Relaxed structures from a DFT study of Ga on Si's site near the interface of SiO2 on the polar faces of Al0.25Ga0.75N

They can include metastable forms and reference structures, such as a clean host or a free molecule. Learned potentials proposed many of the starting structures, and made any amorphous part.

A periodic cell (Al20Ga60H6N75O73Si32, charge +1), relaxed in r2SCAN:
266
Lattice="11.4786 0 0 -0.4415 11.4701 0 0.8757 -0.6175 24.9292" pbc="T T T"
N 8.494 7.162 0.486
N 2.299 8.82 0.453
N 4.624 11.048 0.597
N 9.406 4.141 0.701
N 3.296 5.7 0.736
N 0.161 6.429 0.718
N 5.419 7.915 0.696
N 6.242 4.88 0.757
N 7.785 10.3 0.845
N 1.885 0.401 0.874
N 10.377 1.116 0.943
N 7.229 1.887 0.878
N 1.036 3.379 0.863
N 10.757 9.547 0.854
N 4.135 2.679 0.96
Ga 10.293 7.696 1.235
Ga 4.093 9.283 1.222
Ga 3.747 0.832 1.32
Ga 8.035 5.394 1.258
Ga 1.92 7.018 1.276
Ga 7.221 8.493 1.31
Al 1.055 10.05 1.286
Ga 6.798 0.065 1.353
Ga 9.019 2.376 1.416
Ga 2.788 3.958 1.44
Ga 11.157 4.684 1.351
Al 5.021 6.159 1.388
Al 9.486 10.836 1.438
Al 0.597 1.64 1.466
Ga 5.914 3.154 1.505
N 10.281 7.71 3.222
N 4.112 9.215 3.232
N 1.108 9.973 3.209
N 6.782 0.075 3.31
N 3.733 0.844 3.296
N 0.634 1.633 3.334
N 11.178 4.679 3.301
N 8.042 5.439 3.255
N 5.013 6.207 3.291
N 1.978 7.003 3.269
N 7.167 8.471 3.266
N 9.451 10.782 3.318
N 8.982 2.393 3.364
N 5.917 3.194 3.421
N 2.815 3.986 3.376
Ga 1.957 0.315 3.885
Ga 10.332 1.109 3.937
Ga 9.4 4.199 3.933
Al 6.327 4.965 3.928
Al 3.268 5.739 3.918
Ga 0.171 6.473 3.882
Ga 8.524 7.212 3.901
Al 5.431 7.978 3.873
Al 2.389 8.751 3.891
Ga 10.791 9.489 3.868
Ga 7.669 10.26 3.921
Ga 4.581 11.008 3.923
Ga 7.217 1.86 3.973
Ga 4.13 2.642 3.953
Ga 1.038 3.424 3.958
N 1.948 0.333 5.836
N 6.336 4.966 5.829
N 3.241 5.752 5.827
N 5.425 8.02 5.791
N 2.413 8.733 5.825
N 10.786 9.505 5.824
N 10.329 1.104 5.878
N 7.202 1.831 5.915
N 4.125 2.643 5.897
N 1.004 3.438 5.894
N 9.453 4.208 5.888
N 0.195 6.447 5.866
N 8.536 7.24 5.863
N 7.635 10.301 5.885
N 4.609 11.001 5.895
Al 1.936 6.979 6.434
Al 6.776 0.078 6.49
Ga 3.711 0.833 6.485
Ga 0.628 1.615 6.481
Ga 8.991 2.39 6.464
Ga 5.909 3.179 6.494
Ga 2.793 3.953 6.462
Al 11.194 4.694 6.464
Ga 8.09 5.457 6.524
Ga 5.021 6.242 6.51
Ga 10.316 7.737 6.471
Ga 7.185 8.499 6.504
Al 4.15 9.249 6.461
Ga 1.067 10.025 6.468
Ga 9.442 10.771 6.457
N 1.938 6.96 8.346
N 6.777 0.1 8.392
N 3.687 0.883 8.444
N 0.664 1.573 8.429
N 8.992 2.381 8.39
N 2.822 3.917 8.404
N 11.196 4.669 8.358
N 10.293 7.771 8.432
N 4.19 9.227 8.38
N 1.08 10.092 8.44
N 9.455 10.761 8.399
N 5.88 3.221 8.454
N 8.051 5.44 8.484
N 5.073 6.242 8.512
N 7.148 8.476 8.476
Al 4.132 2.669 8.947
Ga 2.394 8.76 8.942
Ga 10.326 1.095 8.987
Ga 7.222 1.901 9.033
Ga 1.047 3.383 9.041
Ga 9.43 4.161 9.032
Ga 3.287 5.683 9.041
Ga 0.136 6.46 8.962
Ga 7.677 10.278 9.017
Ga 4.574 11.039 9.038
Al 1.975 0.366 9.065
Al 6.333 4.945 9.14
Ga 8.53 7.237 9.115
Ga 10.799 9.539 9.101
Al 5.434 8.006 9.162
N 4.095 2.734 10.789
N 10.313 1.116 10.89
N 0.161 6.497 10.903
N 2.374 8.69 10.882
N 7.713 10.287 10.935
N 2.011 0.398 11.012
N 7.271 1.912 10.985
N 0.999 3.31 10.995
N 9.453 4.099 10.951
N 3.214 5.722 11.033
N 4.547 11.025 11.024
N 6.334 4.928 11.106
N 8.547 7.243 11.062
N 10.847 9.585 11.112
Al 1.893 6.961 11.222
N 5.356 8.082 11.155
Ga 6.804 0.109 11.535
Ga 3.824 1.004 11.54
Ga 11.213 4.668 11.541
Al 0.564 1.532 11.578
Al 9.031 2.358 11.581
Ga 5.836 3.078 11.589
Ga 2.765 3.894 11.646
Ga 1.205 10.068 11.627
Ga 9.443 10.834 11.585
Ga 8.164 5.41 11.676
Ga 7.223 8.543 11.704
Al 3.958 9.346 11.676
Ga 4.99 6.221 11.806
Ga 10.333 7.75 11.76
O 5.088 1.94 13.014
O 2.666 9.815 13.116
O 11.725 0.925 13.184
H 2.763 3.774 13.175
O 6.961 -0.083 13.301
O 9.333 2.122 13.267
O 11.416 5.138 13.284
H 10.497 7.86 13.29
O 8.747 5.242 13.382
O 7.548 8.902 13.469
O 5.011 6.041 13.622
O 9.103 11.025 13.74
Si 10.317 1.07 13.985
Si 7.517 10.397 14.063
Si 10.119 5.219 14.235
O 3.253 7.707 14.51
Si 5.234 2.265 14.627
O 6.384 3.434 14.708
Si 3.005 9.293 14.679
Si 4.124 6.384 14.928
O 4.412 10.029 14.911
O 3.762 2.726 15.099
O 10.204 3.954 15.223
O 2.999 5.238 15.199
O 10.126 6.518 15.226
O 10.657 1.433 15.514
O 5.63 1.012 15.553
O 1.2 3.204 15.551
O 6.937 10.468 15.579
Si 2.706 3.746 15.774
O 7.733 5.644 15.811
O 1.908 9.53 15.836
Si 5.387 10.911 15.866
Si 11.148 2.917 16.038
Si 7.117 4.115 16.017
O 4.992 6.666 16.301
Si 8.935 6.659 16.316
O 8.672 8.258 16.545
O 10.933 9.658 16.643
O 8.128 3.067 16.668
O 5.887 4.35 17.056
Si 0.972 9.377 17.177
O 2.96 3.771 17.346
Si 9.505 9.383 17.389
O 4.888 10.562 17.351
O 10.867 3.084 17.603
Si 5.546 5.834 17.621
O 8.611 10.699 17.699
O 9.39 6.115 17.77
O 1.071 7.904 17.897
Ga 9.134 3.009 18.222
O 1.436 10.51 18.259
O 6.852 6.4 18.434
Si 3.119 4.595 18.708
O 4.349 5.654 18.678
O 1.809 5.506 18.944
O 9.973 8.889 18.867
Si 4.924 10.985 18.914
Si 8.319 5.846 18.979
Si 8.481 -0.036 19.066
O 4.504 0.881 19.108
O 8.957 1.47 19.119
O 6.894 -0.149 19.215
O 8.351 4.277 19.281
Si 1.348 7.021 19.26
Si 1.666 -0.367 19.772
O 3.422 3.425 19.77
O 4.395 9.709 19.787
O 2.112 1.174 19.958
O 2.543 7.785 20.04
Si 3.593 1.849 20.055
O 11.533 6.785 20.229
Si 9.998 9.807 20.22
O 11.158 10.926 20.181
O 8.823 6.674 20.281
O 8.613 10.598 20.345
Si 3.218 9.086 20.718
O 2.1 10.252 20.836
Si 10.185 7.118 21.047
O 10.21 8.706 21.364
O 4.332 1.884 21.494
O 5.819 -0.255 22.084
O 3.628 8.651 22.242
O 10.08 6.412 22.54
Si 5.238 1.155 22.582
O 6.135 8.622 23.173
O 5.347 4.15 23.253
O 11.49 4.252 23.299
O 1.548 7.294 23.253
O 6.437 1.934 23.363
O 10.189 1.894 23.407
O 8.791 4.096 23.4
O 2.753 4.674 23.362
O 7.392 6.231 23.406
O 1.554 0.872 23.512
O 4.685 6.577 23.54
O 8.737 8.311 23.548
Ga 6.019 10.36 23.538
O 8.204 -0.577 23.582
Si 2.69 8.365 23.553
O 10.343 10.334 23.637
O 4.139 0.621 23.725
Ga 7.034 3.725 23.73
Ga 1.192 5.553 23.686
Si 8.956 6.721 23.666
O 1.994 9.846 23.691
Si 10.215 3.442 23.81
Si 6.148 7.218 23.846
Ga 11.287 0.577 23.883
Si 4.201 5.051 23.865
Si 2.719 -0.072 24.041
Si 8.868 9.835 23.998
H 8.08 1.241 24.781
H 1.941 2.753 24.766
H 11.578 9.022 24.761
H 5.098 2.107 24.875

A periodic cell (Al20Ga60H6N75O73Si32, net moment 1 μB), relaxed in r2SCAN:
266
Lattice="11.4786 0 0 -0.4415 11.4701 0 0.8757 -0.6175 24.9292" pbc="T T T"
N 2.294 8.816 0.445
N 8.491 7.158 0.471
N 4.618 11.043 0.582
N 9.401 4.136 0.686
N 6.237 4.872 0.746
N 3.289 5.695 0.725
N 0.156 6.424 0.708
N 5.415 7.908 0.686
N 10.753 9.543 0.841
N 7.78 10.295 0.833
N 1.879 0.398 0.863
N 10.371 1.113 0.931
N 7.224 1.881 0.866
N 1.031 3.373 0.85
N 4.131 2.675 0.953
Ga 8.028 5.389 1.244
Ga 10.288 7.692 1.225
Ga 4.09 9.279 1.211
Ga 6.79 0.059 1.34
Ga 3.743 0.827 1.308
Ga 11.151 4.678 1.34
Ga 1.916 7.011 1.268
Ga 7.216 8.488 1.299
Al 1.051 10.047 1.276
Ga 9.011 2.372 1.405
Ga 2.783 3.952 1.429
Al 5.015 6.151 1.376
Al 9.481 10.832 1.427
Al 0.591 1.635 1.457
Ga 5.909 3.148 1.497
N 8.036 5.431 3.24
N 10.274 7.701 3.209
N 4.106 9.206 3.22
N 1.102 9.964 3.198
N 6.777 0.066 3.296
N 3.727 0.834 3.284
N 0.627 1.624 3.322
N 11.171 4.67 3.288
N 5.006 6.198 3.279
N 1.972 6.994 3.258
N 7.161 8.462 3.253
N 9.445 10.774 3.304
N 8.975 2.385 3.351
N 5.911 3.185 3.411
N 2.808 3.977 3.364
Ga 1.95 0.308 3.874
Ga 10.325 1.102 3.926
Ga 4.123 2.633 3.942
Ga 1.03 3.415 3.947
Ga 9.392 4.191 3.923
Al 6.322 4.956 3.917
Al 3.262 5.729 3.908
Ga 0.163 6.463 3.874
Ga 8.517 7.202 3.891
Al 5.425 7.968 3.861
Al 2.382 8.741 3.88
Ga 10.782 9.481 3.859
Ga 7.663 10.252 3.91
Ga 4.576 11 3.912
Ga 7.211 1.851 3.963
N 1.941 0.319 5.823
N 6.331 4.954 5.816
N 3.235 5.737 5.814
N 8.53 7.226 5.85
N 5.42 8.007 5.777
N 2.407 8.717 5.811
N 10.779 9.489 5.812
N 10.323 1.09 5.864
N 7.196 1.817 5.902
N 4.118 2.629 5.885
N 0.996 3.424 5.881
N 9.446 4.194 5.874
N 0.188 6.43 5.854
N 7.628 10.288 5.872
N 4.604 10.987 5.882
Al 1.928 6.963 6.425
Al 4.145 9.234 6.448
Ga 9.436 10.758 6.447
Al 6.771 0.065 6.48
Ga 3.704 0.819 6.473
Ga 0.62 1.601 6.47
Ga 8.986 2.377 6.454
Ga 5.903 3.166 6.483
Ga 2.784 3.938 6.453
Al 11.186 4.677 6.457
Ga 8.085 5.443 6.517
Ga 5.016 6.228 6.498
Ga 10.309 7.721 6.465
Ga 7.181 8.485 6.494
Ga 1.059 10.01 6.454
N 11.189 4.646 8.347
N 1.93 6.938 8.333
N 6.771 0.083 8.379
N 3.68 0.862 8.431
N 0.657 1.555 8.416
N 8.987 2.363 8.376
N 5.873 3.204 8.441
N 2.816 3.896 8.391
N 10.288 7.745 8.421
N 4.184 9.21 8.365
N 1.073 10.071 8.423
N 9.449 10.742 8.387
N 8.044 5.422 8.473
N 5.068 6.225 8.496
N 7.143 8.458 8.464
Al 4.124 2.652 8.935
Ga 2.387 8.74 8.92
Al 1.965 0.345 9.044
Ga 10.317 1.078 8.973
Ga 7.218 1.886 9.02
Ga 1.038 3.367 9.038
Ga 9.422 4.141 9.025
Ga 3.282 5.661 9.026
Ga 0.124 6.434 8.961
Ga 7.669 10.259 9.004
Ga 4.571 11.021 9.022
Al 6.327 4.928 9.128
Ga 8.521 7.217 9.111
Al 5.431 7.988 9.147
Ga 10.788 9.514 9.083
N 4.096 2.702 10.773
N 10.311 1.093 10.879
N 9.439 4.079 10.943
N 0.165 6.45 10.903
N 2.369 8.664 10.858
N 7.706 10.265 10.923
N 2.001 0.365 10.991
N 7.269 1.892 10.972
N 1.001 3.282 10.989
N 3.215 5.696 11.013
N 4.545 11.002 11.015
N 6.324 4.909 11.089
N 8.543 7.216 11.059
N 5.352 8.061 11.14
N 10.84 9.549 11.091
Al 1.892 6.93 11.184
Ga 6.806 0.091 11.523
Ga 3.811 0.975 11.495
Ga 11.204 4.63 11.538
Ga 9.444 10.807 11.546
Al 0.562 1.508 11.561
Al 9.032 2.338 11.564
Ga 5.832 3.059 11.57
Ga 2.763 3.866 11.646
Ga 1.192 10.033 11.596
Ga 8.162 5.38 11.663
Ga 7.224 8.52 11.694
Al 3.952 9.318 11.652
Ga 4.985 6.196 11.785
Ga 10.336 7.719 11.754
O 5.106 1.965 13.023
O 2.655 9.775 13.094
O 11.732 0.901 13.173
H 2.811 3.764 13.164
O 6.971 -0.075 13.292
O 9.341 2.103 13.256
O 11.353 5.036 13.315
H 10.533 7.796 13.273
O 8.667 5.204 13.399
O 7.527 8.893 13.465
O 5.003 6.032 13.609
O 9.103 11.005 13.748
Si 10.322 1.044 13.967
Si 7.512 10.389 14.052
Si 10.04 5.201 14.222
Si 5.239 2.299 14.624
O 3.309 7.733 14.558
O 6.373 3.495 14.705
Si 3.018 9.313 14.665
Si 4.135 6.374 14.922
O 4.392 10.119 14.862
O 3.765 2.738 15.115
O 2.98 5.254 15.183
O 10.112 6.496 15.211
O 10.115 3.92 15.256
O 10.667 1.417 15.498
O 1.169 3.238 15.51
O 5.683 1.068 15.562
O 6.922 10.469 15.57
Si 2.687 3.762 15.748
O 7.689 5.762 15.793
O 1.927 9.546 15.83
Si 5.382 10.95 15.844
Si 7.132 4.23 15.945
Si 11.148 2.89 16.042
O 5.012 6.588 16.3
Si 8.941 6.723 16.297
O 8.312 3.242 16.535
O 8.704 8.322 16.505
O 10.966 9.696 16.636
O 6.008 4.316 17.111
Si 0.998 9.393 17.172
O 2.928 3.778 17.324
O 4.844 10.583 17.313
Si 9.53 9.436 17.368
O 10.918 3.053 17.607
Si 5.575 5.804 17.641
O 9.377 6.17 17.75
O 8.647 10.755 17.664
O 1.08 7.915 17.887
Ga 9.219 3.07 18.264
O 1.471 10.516 18.26
O 6.846 6.424 18.459
Si 3.106 4.583 18.694
O 4.36 5.612 18.67
O 9.973 8.929 18.848
O 1.806 5.51 18.936
Si 4.916 10.963 18.888
Si 8.466 -0.006 19.023
O 8.805 1.531 19.037
Si 8.329 5.887 18.975
O 4.532 0.879 19.11
O 6.897 -0.252 19.177
O 8.398 4.322 19.271
Si 1.345 7.026 19.25
O 3.415 3.412 19.748
O 4.37 9.688 19.749
Si 1.69 -0.368 19.774
O 2.144 1.167 19.973
O 2.543 7.771 20.035
Si 3.623 1.845 20.06
O 11.522 6.804 20.21
Si 10.004 9.848 20.2
O 11.177 10.953 20.161
O 8.817 6.729 20.27
O 8.642 10.677 20.315
Si 3.219 9.073 20.714
O 2.096 10.233 20.841
Si 10.18 7.153 21.037
O 10.211 8.744 21.344
O 4.37 1.909 21.488
O 5.776 -0.275 22.074
O 3.631 8.63 22.23
O 10.079 6.43 22.521
Si 5.255 1.15 22.583
O 5.343 4.151 23.245
O 1.541 7.299 23.247
O 6.139 8.618 23.165
O 11.477 4.263 23.284
O 2.749 4.681 23.346
O 6.458 1.91 23.37
O 10.195 1.898 23.384
O 8.781 4.094 23.39
O 7.39 6.234 23.39
O 1.547 0.863 23.496
O 4.675 6.582 23.538
O 8.74 8.312 23.534
Si 2.694 8.36 23.546
Ga 6.015 10.359 23.512
O 8.201 -0.581 23.567
O 10.339 10.334 23.629
O 4.127 0.652 23.722
Ga 7.02 3.693 23.719
Ga 1.188 5.556 23.679
Si 8.951 6.721 23.651
O 2.012 9.848 23.675
Si 10.208 3.444 23.796
Si 6.143 7.214 23.836
Ga 11.281 0.577 23.876
Si 4.2 5.05 23.851
Si 2.721 -0.067 24.029
Si 8.864 9.834 23.988
H 11.575 9.017 24.748
H 8.063 1.238 24.769
H 1.937 2.745 24.754
H 5.096 2.101 24.868

A periodic cell (Al20Ga60H6N75O73Si32, charge -1), relaxed in r2SCAN:
266
Lattice="11.4786 0 0 -0.4415 11.4701 0 0.8757 -0.6175 24.9292" pbc="T T T"
N 2.296 8.824 0.443
N 8.492 7.16 0.481
N 4.618 11.051 0.578
N 9.403 4.143 0.68
N 6.24 4.879 0.743
N 3.294 5.702 0.716
N 0.16 6.431 0.701
N 5.418 7.917 0.682
N 1.033 3.38 0.841
N 10.751 9.551 0.835
N 7.783 10.309 0.831
N 1.879 0.408 0.855
N 10.372 1.117 0.921
N 7.225 1.89 0.859
N 4.133 2.682 0.943
Ga 10.293 7.698 1.23
Ga 4.092 9.288 1.217
Ga 6.79 0.071 1.344
Ga 3.742 0.836 1.311
Ga 11.155 4.684 1.341
Ga 8.03 5.391 1.257
Ga 1.92 7.017 1.271
Ga 7.219 8.5 1.304
Al 1.05 10.057 1.273
Ga 9.013 2.378 1.406
Ga 2.786 3.958 1.426
Al 5.019 6.158 1.378
Al 9.483 10.84 1.433
Al 0.592 1.643 1.456
Ga 5.909 3.154 1.499
N 8.039 5.436 3.24
N 10.279 7.707 3.204
N 7.164 8.471 3.248
N 4.111 9.214 3.213
N 1.105 9.972 3.188
N 6.778 0.077 3.292
N 3.73 0.844 3.277
N 0.63 1.634 3.317
N 8.977 2.394 3.344
N 11.176 4.676 3.282
N 5.011 6.203 3.275
N 1.978 6.997 3.251
N 9.447 10.783 3.301
N 5.913 3.194 3.406
N 2.813 3.984 3.354
Ga 1.954 0.317 3.879
Ga 10.328 1.112 3.932
Ga 9.399 4.197 3.93
Al 6.325 4.961 3.927
Al 3.268 5.731 3.915
Ga 0.168 6.468 3.878
Ga 8.521 7.21 3.894
Al 5.429 7.974 3.864
Al 2.386 8.747 3.877
Ga 10.786 9.489 3.859
Ga 7.664 10.263 3.914
Ga 4.577 11.011 3.918
Ga 7.213 1.863 3.971
Ga 4.127 2.642 3.95
Ga 1.04 3.424 3.955
N 1.947 0.328 5.817
N 6.336 4.958 5.818
N 3.243 5.734 5.814
N 0.195 6.436 5.846
N 8.534 7.234 5.841
N 5.424 8.013 5.769
N 2.412 8.72 5.794
N 10.781 9.497 5.8
N 10.325 1.103 5.859
N 7.197 1.83 5.901
N 4.125 2.638 5.879
N 1.012 3.435 5.883
N 9.456 4.204 5.87
N 7.63 10.299 5.864
N 4.605 10.998 5.876
Al 1.939 6.964 6.423
Al 4.148 9.241 6.445
Ga 1.066 10.013 6.448
Ga 9.44 10.768 6.446
Al 6.772 0.078 6.485
Ga 3.709 0.836 6.493
Ga 0.625 1.612 6.475
Ga 8.987 2.389 6.466
Ga 5.9 3.174 6.513
Ga 2.801 3.935 6.491
Al 11.197 4.683 6.467
Ga 8.092 5.451 6.523
Ga 5.021 6.234 6.511
Ga 10.315 7.729 6.465
Ga 7.185 8.494 6.496
N 11.204 4.65 8.348
N 1.945 6.934 8.315
N 4.187 9.211 8.343
N 6.772 0.098 8.369
N 3.683 0.879 8.434
N 0.659 1.566 8.406
N 8.988 2.382 8.379
N 2.844 3.884 8.429
N 10.296 7.753 8.407
N 1.078 10.067 8.397
N 9.453 10.754 8.375
N 5.874 3.218 8.46
N 8.057 5.435 8.466
N 5.077 6.233 8.494
N 7.15 8.469 8.453
Ga 2.393 8.736 8.915
Al 1.962 0.343 9.035
Ga 10.319 1.092 8.971
Ga 7.215 1.9 9.044
Al 4.151 2.643 9.043
Ga 9.433 4.16 9.041
Ga 3.293 5.666 9.049
Ga 0.14 6.447 8.96
Ga 7.669 10.275 8.999
Ga 4.565 11.025 9.026
Ga 1.053 3.37 9.062
Ga 8.531 7.231 9.113
Al 5.435 8.001 9.145
Ga 10.793 9.525 9.077
Al 6.345 4.945 9.151
N 2.373 8.658 10.841
N 1.955 0.339 10.931
N 10.306 1.112 10.867
N 4.158 2.658 10.896
N 0.179 6.467 10.881
N 7.707 10.285 10.91
N 7.273 1.905 10.974
N 1.025 3.282 11.006
N 9.453 4.108 10.954
N 3.231 5.697 11.025
N 8.56 7.247 11.049
N 4.536 10.986 10.967
N 6.366 4.96 11.082
N 5.363 8.075 11.12
N 10.832 9.562 11.068
Al 1.902 6.928 11.218
Ga 6.778 0.101 11.484
Al 0.568 1.5 11.548
Ga 9.444 10.827 11.536
Ga 3.724 0.898 11.601
Al 9.03 2.361 11.552
Ga 11.228 4.648 11.555
Al 3.957 9.325 11.639
Ga 1.189 10.029 11.575
Ga 5.897 3.13 11.697
Ga 2.802 3.847 11.695
Ga 8.193 5.42 11.704
Ga 10.35 7.734 11.743
Ga 7.23 8.541 11.683
Ga 5.01 6.216 11.777
O 11.715 0.886 13.149
O 2.654 9.723 13.079
O 9.369 2.183 13.237
H 2.805 3.847 13.216
O 6.899 -0.085 13.259
O 11.426 5.131 13.288
H 10.58 7.865 13.251
O 3.87 0.961 13.39
O 8.754 5.371 13.43
O 7.542 8.928 13.449
O 5.777 2.845 13.483
O 5.02 6.173 13.605
O 9.064 11.069 13.719
Si 10.313 1.094 13.936
Si 7.487 10.429 14.024
Si 10.143 5.288 14.242
Si 4.793 1.888 14.335
O 3.139 7.7 14.562
Si 2.993 9.302 14.656
Si 4.12 6.446 14.904
O 4.445 9.925 14.921
O 3.056 5.275 15.232
O 10.261 6.64 15.202
O 3.804 2.764 15.258
O 10.213 4.086 15.322
O 5.558 0.982 15.458
O 10.67 1.497 15.454
O 1.224 3.271 15.476
O 6.939 10.506 15.556
Si 2.725 3.789 15.778
Si 5.371 10.916 15.818
O 1.935 9.619 15.852
Si 11.193 2.977 15.96
O 7.983 5.746 16.067
O 4.999 6.802 16.266
Si 9.143 6.901 16.312
O 8.781 8.497 16.435
O 8.088 2.883 16.547
O 10.996 9.879 16.713
Si 7.557 4.348 16.821
O 5.974 4.512 17.036
Si 1.025 9.489 17.199
O 4.912 10.599 17.337
O 2.852 3.856 17.374
Si 9.537 9.598 17.379
O 10.976 2.992 17.561
Si 5.536 5.996 17.573
O 8.649 10.913 17.74
O 9.556 6.58 17.856
O 1.059 7.998 17.908
Ga 9.258 2.732 17.979
O 1.515 10.572 18.326
O 8.244 4.491 18.431
O 6.833 6.635 18.411
O 4.354 5.739 18.634
Si 3.124 4.671 18.707
Si 8.345 6.103 18.822
Si 5.363 -0.45 18.89
O 9.913 9.024 18.856
O 1.833 5.598 19.01
Si 8.458 0.071 19.142
O 4.498 0.917 19.099
O 6.884 -0.136 19.254
O 8.842 1.614 19.271
Si 1.336 7.11 19.269
Si 1.71 -0.299 19.826
O 3.481 3.495 19.758
O 4.395 9.737 19.764
O 2.121 1.258 19.988
Si 3.621 1.911 20.051
O 2.493 7.898 20.071
O 11.505 6.852 20.217
Si 9.986 9.87 20.241
O 11.209 10.924 20.247
O 8.823 6.482 20.31
O 8.639 10.719 20.402
Si 3.238 9.163 20.743
O 2.173 10.373 20.906
Si 10.154 7.107 21.046
O 10.086 8.697 21.33
O 4.38 1.932 21.479
O 5.779 -0.265 22.076
O 3.648 8.673 22.249
O 10.079 6.426 22.544
Si 5.25 1.16 22.576
O 5.354 4.173 23.232
O 1.561 7.299 23.234
O 6.155 8.625 23.156
O 11.48 4.27 23.277
O 2.757 4.685 23.337
O 6.453 1.92 23.365
O 10.201 1.906 23.374
O 8.781 4.09 23.375
O 7.393 6.241 23.393
O 1.542 0.866 23.483
O 4.677 6.596 23.532
Ga 6.01 10.365 23.517
O 8.198 -0.577 23.563
O 8.742 8.313 23.555
Si 2.701 8.371 23.552
O 10.332 10.339 23.597
O 4.119 0.66 23.707
Ga 7.021 3.699 23.729
Ga 1.197 5.559 23.679
Si 8.951 6.725 23.673
O 1.996 9.849 23.684
Si 10.211 3.449 23.794
Si 4.206 5.061 23.846
Si 6.146 7.225 23.837
Ga 11.279 0.579 23.872
Si 2.715 -0.062 24.022
Si 8.862 9.843 23.989
H 1.938 2.751 24.746
H 11.572 9.025 24.743
H 8.064 1.245 24.763
H 5.1 2.105 24.859
